DFT results

* V_Si near the SiO2/4H-SiC(1-100) interface, 3-C, 1-O bonded site in 4H-SiC, 1.0 Å from interface 1: HSE06 (remark: one site in one model; the defect moves or rebonds away from this site) total spin moment in charge state +1 1 Bohr magnetons, nearest C–C spacing across the vacancy for q = +1 1.55 Å, Hirshfeld spin on the main spin-bearing atom, C, q = +1 0.54 Bohr magnetons
* O vacancy with added N near the interface of monoclinic HfO2(001) on amorphous SiO2, located in the monoclinic-phase HfO2, 0.5 Å off interface #2: HSE06 (remark: one site in one model) total spin moment in charge state +2 1 Bohr magnetons, d(N–Si), shortest bond of the N atom, q = +2 1.724 Å, net atomic charge on the N atom from IAO population analysis, charge state +2 -0.75 e, Hirshfeld spin on the main spin-bearing atom, N, q = +2 0.73 Bohr magnetons